a-InGaZnO4 (low density, 5.24 g/cc), Zn atom (bonded to 4 O at 1.99 to 2.03 Å), defect-free quenched configuration #7 by r2SCAN with semicore states (remark: such values missed their lab check; a learned potential made the glass) -> ⁶⁷Zn quadrupole coupling constant (C_Q) -20.0 MHz
amorphous Ga-Zn oxide (Ga:Zn = 1:2), Zn atom (bonded to 4 O at 1.90 to 2.09 Å), defect-free, quenched sample 2 by LAK on r2SCAN geometries (remark: such values missed their lab check; a learned potential made the glass) -> ⁶⁷Zn quadrupole coupling constant (C_Q) 22.7 MHz
In-Zn-O in the amorphous phase (In:Zn at. ratio 1:1), Zn atom (bonded to 4 O; 3.92 Å from the defect) at interstitial H (charge -1; as a hydroxyl; nearest metals In at 2.3 Å, In at 2.7 Å, Zn at 2.8 Å, In at 2.8 Å and Zn at 3.0 Å) by r²SCAN (remark: such values missed their lab check; a learned potential made the glass; it may ionize in a larger cell; metals trap two of the electrons, and in HSE06 such forms are almost never as stable as charge +1; includes a lasting rearrangement of the glass) -> ⁶⁷Zn quadrupole coupling constant (C_Q) -28.4 MHz, asymmetry parameter η of the electric field gradient tensor 0.87
In-Zn-O in the amorphous phase (In:Zn at. ratio 2:1), Zn atom (bonded to 4 O; 3.20 Å from the defect) at interstitial H (charge +1; as a hydroxyl; nearest metals Zn at 2.4 Å, In at 2.7 Å, In at 2.7 Å, Zn at 2.8 Å and In at 2.9 Å) by HSE06 on r2SCAN geometries (remark: such values missed their lab check; a learned potential made the glass; includes a lasting rearrangement of the glass) -> ⁶⁷Zn quadrupole coupling constant (C_Q) 25.2 MHz
amorphous In-Zn oxide (In:Zn = 1:3), Zn atom (neighbours O at 1.93, 1.94 and 2.04 Å; H at 1.59 Å; nearest metal Zn at 2.64 Å; 1.59 Å from the defect) at an O vacancy holding two H (charge 0; as two H on metals; the missing O was bonded to 2 In and 2 Zn; nearest metals Zn at 1.9 Å, Zn at 2.3 Å, In at 2.4 Å, In at 2.6 Å and Zn at 2.7 Å) by r²SCAN (remark: such values missed their lab check; a learned potential made the glass; includes a lasting rearrangement of the glass) -> ⁶⁷Zn quadrupole coupling constant (C_Q) 17.9 MHz, asymmetry parameter η of the electric field gradient tensor 0.78
amorphous 1:1:4 indium-gallium-zinc oxide, Zn atom (bonded to 4 O; 3.43 Å from the defect) at an O vacancy (charge +2; the missing O was bonded to 2 In and 2 Zn; nearest metals Zn at 2.4 Å, In at 2.4 Å, In at 2.4 Å, Zn at 2.9 Å and Zn at 3.4 Å) by r²SCAN (remark: such values missed their lab check; a learned potential made the glass) -> ⁶⁷Zn quadrupole coupling constant (C_Q) 6.8 MHz, asymmetry parameter η of the electric field gradient tensor 0.39
amorphous 1:1:2 indium-gallium-zinc oxide, Zn atom (bonded to 4 O at 1.94 to 1.99 Å), defect-free quenched configuration #2 by HSE06 on r2SCAN geometries (remark: such values missed their lab check; a learned potential made the glass) -> ⁶⁷Zn quadrupole coupling constant (C_Q) 10.4 MHz
amorphous 5:1:6 indium-gallium-zinc oxide, Zn atom (bonded to 4 O at 1.92 to 2.08 Å), defect-free quenched configuration #2 by r²SCAN (remark: such values missed their lab check; a learned potential made the glass) -> ⁶⁷Zn quadrupole coupling constant (C_Q) -22.4 MHz, asymmetry parameter η of the electric field gradient tensor 0.42
amorphous In-Ga-Zn oxide (In:Ga:Zn = 2:1:2), Zn atom (bonded to 5 O; to 4 O without the defect; 3.09 Å from the defect) at an O vacancy (charge 0; the missing O was bonded to 2 In, 1 Ga and 1 Zn; nearest metals Zn at 1.5 Å, In at 1.9 Å, Ga at 2.5 Å, In at 2.6 Å and Zn at 3.1 Å) by r²SCAN (remark: such values missed their lab check; a learned potential made the glass) -> ⁶⁷Zn quadrupole coupling constant (C_Q) 16.9 MHz, asymmetry parameter η of the electric field gradient tensor 0.85
amorphous 1:3:2 indium-gallium-zinc oxide, Zn atom (neighbours O at 1.96, 1.97 and 1.98 Å; H at 1.69 Å; nearest metal Ga at 3.27 Å; 1.69 Å from the defect) at interstitial H (charge -1; as H on metal; nearest metals Zn at 1.7 Å, Zn at 2.1 Å, Ga at 2.5 Å, In at 3.2 Å and Zn at 3.4 Å) by HSE06 on r2SCAN geometries (remark: such values missed their lab check; a learned potential made the glass; usually not the lowest form at this charge) -> ⁶⁷Zn quadrupole coupling constant (C_Q) 6.6 MHz, asymmetry parameter η of the electric field gradient tensor 0.64
amorphous 1:3:6 indium-gallium-zinc oxide, Zn atom (bonded to 4 O; 3.32 Å from the defect) at interstitial H (charge -1; as a hydroxyl; nearest metals Zn at 2.4 Å, Zn at 2.4 Å, In at 2.6 Å, Zn at 2.7 Å and Zn at 2.7 Å) by r²SCAN (remark: such values missed their lab check; a learned potential made the glass; metals trap two of the electrons, and in HSE06 such forms are almost never as stable as charge +1) -> ⁶⁷Zn quadrupole coupling constant (C_Q) -17.1 MHz, asymmetry parameter η of the electric field gradient tensor 0.67
amorphous 2:1:3 indium-gallium-zinc oxide, Zn atom (bonded to 5 O; 2.63 Å from the defect) at interstitial H (charge -1; as H on metal; nearest metals Ga at 1.6 Å, Ga at 2.0 Å, Zn at 2.6 Å, Zn at 3.1 Å and In at 3.3 Å) by HSE06 on r2SCAN geometries (remark: such values missed their lab check; a learned potential made the glass; usually not the lowest form at this charge) -> ⁶⁷Zn quadrupole coupling constant (C_Q) -23.7 MHz
amorphous 4:2:3 indium-gallium-zinc oxide, Zn atom (bonded to 5 O; 2.81 Å from the defect) at interstitial H (charge +1; as a hydroxyl; nearest metals Zn at 2.5 Å, Zn at 2.7 Å, Zn at 2.8 Å, In at 2.9 Å and Ga at 3.6 Å) by HSE06 on r2SCAN geometries (remark: such values missed their lab check; a learned potential made the glass) -> ⁶⁷Zn quadrupole coupling constant (C_Q) -23.1 MHz
amorphous 1:2:1 indium-gallium-zinc oxide, Zn atom (bonded to 4 O; 3.39 Å from the defect) at an O vacancy (charge 0; the missing O was bonded to 3 Ga; nearest metals Ga at 1.5 Å, Ga at 1.7 Å, Ga at 2.6 Å, Ga at 3.4 Å and Zn at 3.4 Å) by HSE06 on r2SCAN geometries (remark: such values missed their lab check; a learned potential made the glass; the sign means little, as η is near 1) -> ⁶⁷Zn quadrupole coupling constant (C_Q) 24.6 MHz
amorphous 3:1:2 indium-gallium-zinc oxide, Zn atom (bonded to 4 O; to 5 O without the defect; 3.05 Å from the defect) at an O vacancy holding one H (charge +1; as H on metal; the missing O was bonded to 2 In and 2 Zn; nearest metals Zn at 1.9 Å, In at 2.1 Å, In at 2.9 Å, Zn at 3.1 Å and Ga at 3.1 Å) by HSE06 on r2SCAN geometries (remark: such values missed their lab check; a learned potential made the glass) -> ⁶⁷Zn quadrupole coupling constant (C_Q) 33.3 MHz
Ga-Zn-O in the amorphous phase (Ga:Zn at. ratio 1:1), Zn atom (bonded to 4 O; 3.55 Å from the defect) at an O vacancy (charge +2; the missing O was bonded to 1 Ga and 3 Zn; nearest metals Ga at 2.1 Å, Zn at 2.2 Å, Zn at 2.2 Å, Zn at 2.2 Å and Ga at 3.0 Å) by LAK on r2SCAN geometries (remark: such values missed their lab check; a learned potential made the glass; includes a lasting rearrangement of the glass) -> ⁶⁷Zn quadrupole coupling constant (C_Q) 27.9 MHz
In-Zn-O in the amorphous phase (In:Zn at. ratio 1:5), Zn atom (bonded to 4 O; 3.31 Å from the defect) at an O vacancy (charge 0; the missing O was bonded to 1 In and 4 Zn; nearest metals Zn at 1.7 Å, Zn at 1.7 Å, In at 2.3 Å, Zn at 2.3 Å and Zn at 2.4 Å) by LAK on r2SCAN geometries (remark: such values missed their lab check; a learned potential made the glass; it may ionize in a larger cell) -> ⁶⁷Zn quadrupole coupling constant (C_Q) 9.8 MHz
In-Zn-O in the amorphous phase (In:Zn at. ratio 1:2), Zn atom (bonded to 4 O; 3.58 Å from the defect) at interstitial H (charge -1; as H on metal; nearest metals Zn at 1.6 Å, In at 2.0 Å, Zn at 2.3 Å, Zn at 2.8 Å and In at 3.3 Å) by r²SCAN (remark: such values missed their lab check; a learned potential made the glass; usually not the lowest form at this charge) -> ⁶⁷Zn quadrupole coupling constant (C_Q) 23.5 MHz, asymmetry parameter η of the electric field gradient tensor 0.49
amorphous 10:1:1 indium-gallium-zinc oxide, Zn atom (bonded to 5 O; 2.16 Å from the defect) at an O vacancy (charge +2; the missing O was bonded to 2 In and 1 Zn; nearest metals In at 2.1 Å, Zn at 2.2 Å, In at 2.6 Å, In at 3.3 Å and In at 3.4 Å) by HSE06 on r2SCAN geometries (remark: such values missed their lab check; a learned potential made the glass) -> ⁶⁷Zn quadrupole coupling constant (C_Q) 20.2 MHz
amorphous Ga-Zn oxide (Ga:Zn = 1:5), Zn atom (with a share of the trapped electrons; neighbours O at 1.91, 2.05 and 2.37 Å; nearest metal Zn at 2.50 Å; 2.4 Å from the defect) at interstitial H (charge -1; as a hydroxyl; nearest metals Zn at 2.3 Å, Zn at 2.4 Å, Ga at 2.5 Å, Zn at 2.5 Å and Zn at 2.6 Å) by r²SCAN (remark: such values missed their lab check; a learned potential made the glass; it may ionize in a larger cell; metals trap two of the electrons, and in HSE06 such forms are almost never as stable as charge +1; includes a lasting rearrangement of the glass; the sign means little, as η is near 1) -> ⁶⁷Zn quadrupole coupling constant (C_Q) -31.3 MHz, asymmetry parameter η of the electric field gradient tensor 0.91
amorphous 2:2:1 indium-gallium-zinc oxide, Zn atom (bonded to 5 O at 1.99 to 2.14 Å), defect-free quenched configuration #5 by r²SCAN (remark: such values missed their lab check; a learned potential made the glass) -> ⁶⁷Zn quadrupole coupling constant (C_Q) -11.7 MHz, asymmetry parameter η of the electric field gradient tensor 0.54